With PBE+D3(BJ), we obtain for a neutral Va_{Zn} center (site 3 of 3) in 6H-zinc monosulfide (#186) (supercell of 36 atoms) a calculated largest energy gap near the Fermi level of 2.044 eV and a calculated E_gap (HOMO-LUMO) of 0.000 eV. Measurements on undoped ZnS (6H, P63mc) find a band gap of 3.84 eV.

With MACE-MPA-0 (machine-learned potential), we obtain for Ti3Nb3Al2C4 (#156) a second-order elastic constant C44 of 119.0 GPa and a polycrystalline Poisson's ratio ν (Hill average) of 0.245.

Calculations on a (001)-oriented AgCu surface (#129) (21.5 Å thick film) with PET-OMat-S (machine-learned potential) yield a γ_surf of 0.9 J/m².

With DFT-PBE, we obtain for Al3As2P (#36) a bulk modulus K of 72 GPa.